{"formula": "orthorhombic Zr4SiN2", "sg": "Cmcm", "xc": "r2SCAN", "bulk modulus [GPa]": 185}
{"formula": "tetragonal PtIr2Co", "sg": "P4mm", "xc": "r2SCAN", "bulk modulus [GPa]": 283}